crystal	symmetry	system	method	remark	result
KTa8C8	I4/mmm	-	r2SCAN	-	D_calc 12.24 g cm⁻³; energy above the lowest-energy combination of other phases 99 meV/atom; atomization energy per atom 7.93 eV atom⁻¹; total density of states (TDOS) at EF 0.31 per eV per atom
tetragonal K2HgGeS4	I-42m	-	r2SCAN	-	ΔEf -0.88 eV atom⁻¹
Sr2Gd5As3Te4	I4/mmm	(001) surface	r2SCAN	-	electron work function 2.17 eV
trigonal Li2Sr2Mg2SiTe3	P-3m1	-	r2SCAN	-	volume 28.2 A^3/atom
MgZrO3	R3c	-	HSE06	-	calculated Eg 6.46 eV
(131)-oriented monoclinic HfTi5N6 surface	C2/m	-	RPBE	-	RPBE adsorption energy of CO -0.55 eV
Ba4CuAgBi2	P4/mmm	-	r2SCAN+rVV10	-	D_calc 6.58 g cm⁻³; energy above the lowest-energy combination of other phases 130 meV/atom; atomization energy per atom 3.34 eV atom⁻¹
(10-14)-oriented rhombohedral YSc(BO3)2 surface	R-3	-	DD-RSH-CAM, as a correction to r2SCAN	about 0.9 eV more on a face of like energy	depth of the valence band maximum below the vacuum level from DD-RSH-CAM 9.22 eV; EA (DD-RSH-CAM) 0.37 eV